DFT results

| crystal | symmetry | case | method | result | observed |
|---|---|---|---|---|---|
| (010)-oriented MoO₆TiZn surface | Cm | film 5.5 angstroms in thickness | LDA | surface formation energy 0.8 J/m2 | - |
| zinc blende cadmium(II) oxide | - | - | PBE | bulk elastic modulus 92 GPa | CdO (halite, Fm-3m): bulk modulus 148 GPa (static compression) |
| (110)-oriented ordered Rb₀.₅Na₀.₅F surface | P4/mmm | film 5.3 angstroms in thickness | r2SCAN | electron affinity (EA) 0.5 eV | - |
| K2Au2GeSe4 | Fddd | - | r2SCAN | computed min. direct gap 1.628 eV | - |